First-principles data

1. ScNi3Ga2 in P63/mmc, -3% uniaxial strain along [0001], other dimensions held: PET-OMat-S (machine-learned potential) energy relative to the unstrained cell 7.508 meV/atom, uniaxial stress, positive in tension -6.036 GPa
2. In3GaSe4 in P3m1, -2.4% uniaxial strain along [11-20]: rev-vdW-DF2 energy relative to the unstrained cell 3.175 meV/atom, uniaxial stress, positive in tension -1.476 GPa